With HSE06+D3, we obtain for As2Ge2Se5 in No. 164 a calculated lowest direct bandgap of 0.63 eV, a calculated band gap including spin-orbit coupling of 0.57 eV, a ρ of 5.95 g/cc and an E_compound − E_competing phases of 76 meV/atom.

Calculations on S3SbSc in No. 62 with HSE06 hybrid DFT yield a calculated lowest direct bandgap of 2.25 eV, a calculated band gap including spin-orbit coupling of 2.16 eV, a ρ of 3.68 g/cc and an E_compound − E_competing phases of -2 meV/atom.

With HSE06 hybrid DFT, we obtain for RbAlO2 in Fd-3m a calculated lowest direct bandgap of 5.09 eV and a calculated band gap including spin-orbit coupling of 5.09 eV.

Calculations on CdPo in F-43m with HSE06 hybrid DFT yield a calculated lowest direct bandgap of 0.14 eV.